CH2CHC(O)CHCCHC adsorbate on Rh(111)
functional: r2SCAN+rVV10//rev-vdW-DF2
remark: the same calculation in rev-vdW-DF2 missed its lab check; the slab's lower magnetic state isn't used
E_f [CH4(g)/H2O(g)/H2(g) reference]: 7.42 eV

Ir(CH2CHCH2)2(CH2CHCH) adsorbed on Ir(111)
functional: r2SCAN+rVV10//rev-vdW-DF2
remark: the same calculation in rev-vdW-DF2 missed its lab check
formation energy referenced to solid Ir and gas-phase CH4 and H2: 7.62 eV

CH3C(CH2)(O)C(CH2)CH2 adsorbed on Ru(10-11)
functional: r2SCAN+rVV10//rev-vdW-DF2
remark: the same calculation in rev-vdW-DF2 missed its lab check
E_f [CH4(g)/H2O(g)/H2(g) reference]: 4.02 eV

F_O defect in amorphous InGaZnO4, at an O site originally bonded to Ga at 1.92 Å, Zn at 1.94 Å, Zn at 1.99 Å, Zn at 2.06 Å, Fermi level at the conduction band minimum, against ½F2 and ½O2
functional: r2SCAN
remark: a learned potential made the glass; not checked against measurements; one site in one model; in a larger cell the conduction band may take its electrons
E_form, charge state -1: 1.34 eV

adsorbed cyclo[CH2CH2CH2CHCHCH] on C54-phase TiSi2(111) (Si termination)
functional: rev-vdW-DF2
remark: this method missed its lab check
ΔEf [CH4(g)/H2(g) reference]: 5.06 eV

CH3CH2CH adsorbed on Mo(110)
functional: r2SCAN+rVV10//rev-vdW-DF2
remark: the same calculation in rev-vdW-DF2 missed its lab check
ΔEf [CH4(g)/H2(g) reference]: 1.38 eV

peroxide defect formed by hole self-trapping (charge state +2) in amorphous In-Ga-Zn-O (In:Ga:Zn = 1:1:2), on atoms within a few Å of an O site at the top of the valence band, originally bonded to Zn at 1.88 Å, Zn at 1.90 Å, Zn at 1.91 Å, Fermi level at the conduction band minimum, against the perfect film
functional: DD-PBE0
remark: a learned potential made the glass; not checked against measurements, and a related check on crystals missed; one site in one model; includes a lasting rearrangement of the glass
E_form, charge state +2: 4.53 eV

Hf(HN(CH3)2)(N(CH3)2)(NH) adsorbed on Hf/N-terminated HfN(100)
functional: rev-vdW-DF2
remark: this method missed its lab check; the program warned about an electronic state
formation energy referenced to solid Hf and gas-phase CH4, NH3 and H2: 0.32 eV

SiICH2CHCH2 on Co/Si-terminated CoSi2(110)
functional: optB88-vdW//rev-vdW-DF2
remark: the same calculation in rev-vdW-DF2 missed its lab check; the surface itself rearranges
formation energy ΔEf with respect to gaseous CH4, SiH4, HI and H2: 0.28 eV

substitutional chlorine impurity (Cl_O) in an amorphous oxide of In and Ga in the atomic ratio 3:1, mean over sites, Fermi level at the conduction band minimum, against ½Cl2 and ½O2
functional: r2SCAN
remark: a learned potential made the glass; not checked against measurements; some sites trap no further electrons
E_form, charge state +1: 1.86 eV

Al(N(CH3)2)3Cl(ads) on aluminum-terminated γ-TiAl(110)
functional: rev-vdW-DF2
remark: this method missed its lab check
formation energy (reference states: Al(s), CH4(g), NH3(g), HCl(g), H2(g)): 0.81 eV

fluorine-on-oxygen substitutional defect in amorphous indium-gallium-zinc oxide (In:Ga:Zn molar ratio of 5:1:6), mean over sites, Fermi level at the conduction band minimum, against ½F2 and ½O2
functional: r2SCAN
remark: a learned potential made the glass; not checked against measurements; some sites trap no further electrons; some of its traps are shallow in r2SCAN, and may ionise in a larger cell
E_form, charge state -1: 0.67 eV

interstitial fluorine in amorphous In2O3, at a site where it rests at charge -1 as a fluoride ion, with F bonded to In at 2.15 Å, In at 2.19 Å, Fermi level at the conduction band minimum, against ½F2
functional: DD-PBE0
remark: a learned potential made the glass; not checked against measurements; one site in one model
E_form, charge state -1: -2.82 eV

interstitial oxygen in amorphous indium gallium zinc oxide (In:Ga:Zn = 10:1:1), at a site where it rests at charge 0 as a peroxide ion, with O bonded to Ga at 1.86 Å, In at 2.40 Å, and O bonded to Zn at 2.19 Å, In at 2.20 Å, In at 2.22 Å, Fermi level at the conduction band minimum, against ½O2
functional: HISS
remark: a learned potential made the glass; not checked against measurements, and a related check on crystals missed; one site in one model
E_form, charge state 0: 0.82 eV
E_form, charge state -2: -1.86 eV

nitrogen-on-oxygen substitutional defect in amorphous indium-gallium-zinc oxide (In:Ga:Zn molar ratio of 5:1:3), at an O site originally bonded to Zn at 2.06 Å, In at 2.09 Å, In at 2.12 Å, In at 2.46 Å, Fermi level at the conduction band minimum, against ½N2 and ½O2
functional: HISS
remark: a learned potential made the glass; not checked against measurements, and a related check on crystals missed; a single hole may be bound too weakly; one site in one model
E_form, charge state 0: 4.68 eV

V_O containing one H in amorphous In_2Ga_1Zn_2O_x, mean over sites, Fermi level at the conduction band minimum, against ½O2 and ½H2
functional: HSE06 (relaxed in HSE06)
remark: a learned potential made the glass; not checked against measurements
E_form, charge state +1: 2.95 eV

interstitial C atom close to the interface between SiO2 and 4H-SiC(1-100), 1.1 Å into the amorphous SiO2 from interface 1, bonded to 1 C + 1 O at charge +2, bonded to 1 O + 2 Si at charge -2, Fermi level at the VBM of 4H-SiC, against graphite
functional: r2SCAN
remark: one site in one model; includes a wider rearrangement of the stack; the defect moves or rebonds away from this site; not checked against measurements
E_form(q = +2): 1.99 eV
E_form(q = -2): 8.83 eV

Al(Me-amd)(CH3) adsorbed on Co(0001), Me-amd: N,N'-dimethylacetamidinate
functional: RPBE//rev-vdW-DF2
remark: the same calculation in rev-vdW-DF2 missed its lab check
formation energy referenced to solid Al and gas-phase CH4, NH3 and H2: 4.97 eV

vacant O site in amorphous In–Zn oxide (In:Zn = 1:3), mean over sites, Fermi level at the conduction band minimum, against ½O2
functional: HSE06 (relaxed in HSE06)
remark: a learned potential made the glass; not checked against measurements; some of its traps are shallow in r2SCAN, and may ionise in a larger cell
E_form, charge state 0: 3.40 eV

AlH(CH3) on copper-covered, Al-terminated θ-CuAl2(001) (Cu coverage 21.9 nm⁻²), 1.46 nm² cell
functional: RPBE//rev-vdW-DF2
remark: the same calculation in rev-vdW-DF2 missed its lab check on clean surfaces; the surface itself rearranges; a bond is so stretched that an adsorbate may be little more than its pieces; the layer rearranges into a lower form than its reference; an adsorbed state may be short-lived; the layer has a lower arrangement that the search missed; the layer is metastable
formation energy referenced to solid aluminum and CH4 gas: -0.51 eV
change in adsorption energy relative to the clean surface (positive = weaker binding): -0.74 eV

Ta(CH2)(CH3) on Si-terminated TaSi2(10-12)
functional: rev-vdW-DF2
remark: this method missed its lab check
formation energy referenced to solid Ta and gas-phase CH4 and H2: 0.99 eV

V_N defect in the interface region of Si4O5N2 on Si(001), 4.1 Å into the amorphous Si4O5N2 from interface 1, at a site bonded to 3 Si, Fermi level at the VBM of Si, against N2 molecules
functional: HSE06
remark: one site in one model; the defect moves or rebonds away from this site; not checked against measurements
E_form(q = -1): 5.53 eV

F on O's site in amorphous In-Ga-Zn oxide (In:Ga:Zn = 4:2:3), at an O site originally bonded to In at 2.05 Å, In at 2.10 Å, In at 2.11 Å, Fermi level at the conduction band minimum, against ½F2 and ½O2
functional: HISS
remark: a learned potential made the glass; not checked against measurements; one site in one model
E_form, charge state +1: -0.75 eV
E_form, charge state -1: -0.02 eV

O interstitial in amorphous In-Ga-O (In:Ga = 1:5), at a site where it rests at charge 0 as a peroxide ion, with O bonded to Ga at 1.97 Å, Ga at 2.01 Å, and O bonded to Ga at 1.92 Å, Ga at 2.02 Å, Fermi level at the conduction band minimum, against ½O2
functional: HSE06
remark: a learned potential made the glass; not checked against measurements, and a related check on crystals missed; a single hole may be bound too weakly; one site in one model
E_form, charge state -1: 0.41 eV